First-principles data

| crystal | space group | case | experiment | functional | remark | result |
|---|---|---|---|---|---|---|
| chalcopyrite-type CuPN2 | - | (213) face | - | r2SCAN+rVV10 | may be polar | E_surf 1.89 J m-2 |
| PdAg7 | #225 | (331) face | - | r2SCAN meta-GGA | - | E_surf 1.13 J m-2 |
| Sr3Ga2P4 | #58 | - | Sr3Ga2P4 (monoclinic, C2/c): density 3.931 g/cm³ (single crystal, 200 K, X-ray density) | r2SCAN+rVV10 | - | mass density 3.92 g/cm³; decomposition energy ΔE_d (compound minus competing phases) 25 meV per atom; cohesive energy per atom 3.93 eV/atom |
| Y2Co3Ge5 | Ibam | - | - | r2SCAN meta-GGA | - | magnetic moment per atom 0.09 μ_B/atom |
| Lu6TeO12 | #148 | - | - | r2SCAN meta-GGA | - | magnetic moment per atom 0.00 μ_B/atom |
| Ba4Nb3O12 | #186 | - | - | r2SCAN meta-GGA | - | mass density 5.99 g/cm³; decomposition energy ΔE_d (compound minus competing phases) 84 meV per atom; cohesive energy per atom 6.28 eV/atom; electronic DOS g(E_F) 0.34 per eV per atom |
| Gd3ScO6 | #148 | temperature: 300 | - | Boltzmann equation in the hybrid HSE06 | - | HSE06 average phonon linewidth-to-frequency ratio at room temperature 1.8 %; coherence fraction κ_C/κ_L at room temperature (HSE06, BTE) 4.13 % |
| murdochite-type Ni6MnO8 | Fm-3m | face: (1 0 0) | - | a search for surface states (r2SCAN+U) | - | theoretical energy range of the band gap covered by surface states 0.96 eV; theoretical band gap narrowing due to occupied surface states 0.32 eV; theoretical extension of empty surface states into the gap from the conduction band edge 0.63 eV |
| TiPd2Al3 | #123 | (110) face | - | r2SCAN meta-GGA | - | WF 4.62 eV |
| Na2MgGeO4 | Pc | - | - | HSE06 hybrid DFT | - | theoretical band gap 5.16 eV |
| InAsTe3 | #160 | - | - | HSE06 hybrid DFT | - | theoretical minimum vertical gap between the valence and conduction bands 1.11 eV |
| Ag4HfTe4 | #121 | - | - | full matrix elements in PBEsol, on HSE06's bands | - | hole mobility calculated with full matrix elements 100 cm2/V·s |
| Mn3Fe2 | #166 | - | - | r2SCAN+DMFT at 600 K with a fixed double counting | - | sensitivity of the electrical resistivity to a factor-of-ten decrease in the assumed scattering rate 4 %; DMFT power factor in the paramagnetic state at 600 K 0.0 μW/(cm K²); κ_e(600 K) from paramagnetic DMFT 12.4 W/m·K |
| Tm2Co3Ga9 | #63 | - | - | r2SCAN meta-GGA | - | mass density 8.97 g/cm³; decomposition energy ΔE_d (compound minus competing phases) -7 meV per atom; electronic DOS g(E_F) 0.34 per eV per atom |
| Zr5Si3B | #193 | (11-22) face | - | r2SCAN meta-GGA | - | WF 3.57 eV |
| Sr2IrO5 | #62 | - | - | r2SCAN meta-GGA | - | formation energy -2.06 eV/atom |